Simulation summary

At the HSE06 hybrid DFT level, orthorhombic BaSr7Mn2Ti6O24 (Amm2) shows a highest Mn on-site moment magnitude within atom-centered spheres of 2.60 μ_B. According to HSE06 hybrid DFT, monoclinic BaV(PO4)2 (C2/m) has a highest V on-site moment magnitude within atom-centered spheres of 0.79 μ_B. At the HSE06 hybrid DFT level, C2H18CoN2O12S2 (P-1) shows a highest Co on-site moment magnitude within atom-centered spheres of 2.66 μ_B. According to HSE06 hybrid DFT, CsNa2WBr8 (P-1) has a highest W on-site moment magnitude within atom-centered spheres of 0.67 μ_B. At the HSE06 hybrid DFT level, monoclinic Na3Fe2SnO6 (C2) shows a highest Fe on-site moment magnitude within atom-centered spheres of 4.05 μ_B and a highest O on-site moment magnitude within atom-centered spheres of 0.14 μ_B. According to HSE06 hybrid DFT, orthorhombic MnIn2OsO8 (Cmmm) has a highest Mn on-site moment magnitude within atom-centered spheres of 3.35 μ_B and a highest Os on-site moment magnitude within atom-centered spheres of 0.44 μ_B. At the HSE06 hybrid DFT level, MgNiCoF6 (P-31c) shows a highest Co on-site moment magnitude within atom-centered spheres of 2.65 μ_B and a highest Ni on-site moment magnitude within atom-centered spheres of 1.78 μ_B. According to HSE06 hybrid DFT, monoclinic Y2MgRhO6 (P2_1/c) has a highest Rh on-site moment magnitude within atom-centered spheres of 0.58 μ_B.